Calculated properties

bare amorphous HfO2 plus 10.0 HF/nm², recoil ejection of HF from the surface, single trajectory, recoil energy 1.57 eV, whole HF group kicked along the outward surface normal, 1 F–Hf bond to the surface, group's F atom 1.84 Å below the topmost atom, 1.19 nm² cell, 0 K
functional: r²SCAN molecular dynamics
remark: may be off, as the trajectory didn't conserve energy well; a learned potential made the glass
largest displacement in the slab (as the HF comes clear): 0.42 Å

monolayer of MoS2 with S replaced by O at 0.7 per nm², recoil ejection of MoO from the surface, collective outward surface-normal recoil of 19.47 eV on MoO with its co-shared ligands, 5 Mo-S and 2 O-Mo substrate bonds, Mo 1.63 Å below the highest atom, 1.40 nm² cell, 0 K, one trajectory
functional: r²SCAN molecular dynamics
largest displacement in the slab (as the MoO comes clear): 2.32 Å

Si(111) with singly terminated top-layer atoms (0.9 per nm² carrying Br instead of H, any others keeping H), recoil ejection of SiBr from the surface, one run with SiBr recoiling as a unit at an initial 18.78 eV along the outward normal, bound to the surface by 3 Si–Si bonds, its Si starting 2.26 Å below the uppermost atom, 1.15 nm² supercell at 0 K
functional: r²SCAN molecular dynamics
largest displacement in the slab (as the SiBr comes clear): 0.39 Å

rearranged form of bare β-Ga2O3(010), then modified (O replaced by 2 F: 0.7 per nm²), recoil ejection of GaF from the surface, collective outward surface-normal recoil of 16.23 eV on GaF with its co-shared ligands, 3 Ga-O and 1 F-Ga substrate bonds, Ga 0.53 Å below the highest atom, 1.37 nm² cell, 0 K, one trajectory
functional: r²SCAN molecular dynamics
largest displacement in the slab (as the GaF comes clear): 1.45 Å

Si0.5Ge0.5(100)-(2 × 1) with singly H-capped dimer atoms and 3.3 × 10¹⁴ cm⁻² of added O, recoil ejection of SiHO from the surface, SiHO (bridging ligands included) given a 11.79 eV kick normal to and out of the surface, 1 Si-Ge, 1 Si-O and 1 O-Si bonds to the surface, Si lying 1.36 Å below the top atom, 1.22 nm² lateral cell, 0 K, one MD run
functional: r²SCAN molecular dynamics
largest displacement in the slab (as the SiHO comes clear): 0.93 Å